ScPt6Cu5 (P2/m) by r2SCAN → mean interband ε″ (800–2500 nm) 45
tetragonal Y3Cu4B4C3 (I4/mmm) by r2SCAN → mean interband ε″ (800–2500 nm) 18
tetragonal BaPd4Si4 (I4/m) by r2SCAN → mean interband ε″ (800–2500 nm) 14
hexagonal LuAgSn (P63mc) by r2SCAN → mean interband ε″ (800–2500 nm) 12
HfIrGe (P-62m) by r2SCAN → mean interband ε″ (800–2500 nm) 23
rhombohedral CaRh3Si7 (R-3c) by r2SCAN → mean interband ε″ (800–2500 nm) 17
Sc4PI5 (C2/m) by r2SCAN+rVV10 → mean interband ε″ (800–2500 nm) 4.8
ThRu2B2 (Fddd) by r2SCAN → mean interband ε″ (800–2500 nm) 19
rhombohedral Sc4Zn2InGa (R-3m) by r2SCAN → mean interband ε″ (800–2500 nm) 21
hexagonal Ti4C2AsTe (P-6m2) by r2SCAN → mean interband ε″ (800–2500 nm) 33
Ag3Au12Sb (P4/mmm) by r2SCAN → mean interband ε″ (800–2500 nm) 46
monoclinic Hf5C4O (C2/m) by r2SCAN → mean interband ε″ (800–2500 nm) 8.2
Sr2GaAl7 (P-4m2) by r2SCAN → mean interband ε″ (800–2500 nm) 20
monoclinic Ba3Pd2Sb4 (C2/m) by r2SCAN+rVV10 → mean interband ε″ (800–2500 nm) 22
Y4AsTe2S (P2/m) by r2SCAN+rVV10 → mean interband ε″ (800–2500 nm) 16
rhombohedral VW8Mo4 (R-3m) by r2SCAN → mean interband ε″ (800–2500 nm) 29